Simulation summary

Calculations on KGeH (P21/m) with r2SCAN+rVV10 yield an electron effective mass m* of 0.18 m_0.
With r2SCAN+U, we obtain for Cr5O12 (Pbcn) an electron effective mass m* of 9.60 m_0.
With r2SCAN+U, we obtain for Na3NiIn2O6 (C2/m) an electron effective mass m* of 7.80 m_0.
With DFT-r2SCAN, we obtain for Zn2CaTeO6 (R3) an electron effective mass m* of 0.35 m_0.
Calculations on Cs2HgH2Br6 (C2/m) with r2SCAN+rVV10 yield an electron effective mass m* of 0.50 m_0.
With r2SCAN+U, we obtain for MnMoO3(SeO3)·H2O (P-1) an electron effective mass m* of 6.00 m_0.
With DFT-r2SCAN, we obtain for La3AuGeS7 (P63) an electron effective mass m* of 1.10 m_0.
With r2SCAN+rVV10, we obtain for C3H4ON2S (P-1) an electron effective mass m* of 1.50 m_0.
Calculations on Mg4Bi2O9 (P-3c1) with DFT-r2SCAN yield an electron effective mass m* of 0.35 m_0.
With DFT-r2SCAN, we obtain for Ga3LaCaO7 (Cmm2) an electron effective mass m* of 0.42 m_0.
Calculations on C6H15N3O10P2 (P21) with r2SCAN+rVV10 yield an electron effective mass m* of 15.00 m_0.
Calculations on C11H8IN3O (P-1) with r2SCAN+rVV10 yield an electron effective mass m* of 7.30 m_0.